| Compound | System | Method | Remark | Result |
|---|---|---|---|---|
| unsupported 6-cation-layer (001) slab cleaved from ferroelectric o-Hf<sub>0.5</sub>Zr<sub>0.5</sub>O<sub>2</sub> (Pca21) | polar axis c, Hf and Zr in alternate planes, 1×2 cell, with 1 × (OH⁻ added on the positive face and H⁺ added on the negative face) per 53 Å² cell | r²SCAN on r²SCAN+rVV10 geometries | not checked against measurements; includes the effect of the field from its faces' net charge | surface excess energy per unit area relative to the parent crystal and gaseous H<sub>2</sub>O at 0 K, averaged over both sides 1.517 J m⁻²; excess energy over the bulk monoclinic (P21/c) polymorph and free H<sub>2</sub>O molecules at 0 K 472.5 meV per cation |
| free-standing HfO<sub>2</sub>(111) (rhombohedral R3 parent phase, thickness of 5 cation layers) | indexed on a 5.1 × 5.1 × 5.1 Å cell, at -1.5% biaxial strain, bare, faces named by its polarization as cut | one-shot HSE06 on r²SCAN+rVV10 orbitals and geometries | not checked against measurements; the film left that phase as it relaxed, and what it became depends on the search | slab excess energy over the equally strained bulk, divided by the combined area of both faces 0.816 J m⁻²; energy with respect to strain-free monoclinic bulk (P21/c) 451.7 meV per cation |
| a free-standing (100) film of 8 cation layers cut from polar orthorhombic (Pca21) ZrO2 | polar axis c, in-plane lattice relaxed, with areas as cut, bare | r²SCAN on r²SCAN+rVV10 geometries | not checked against measurements; the film left that phase as it relaxed, and what it became depends on the search | surface excess energy per unit area relative to the parent crystal, averaged over both sides 1.184 J m⁻²; excess energy over the monoclinic bulk crystal (space group P21/c) 287.8 meV per cation; abs(E<sub>vac</sub>(top face) − E<sub>vac</sub>(bottom face)) 0.00 eV |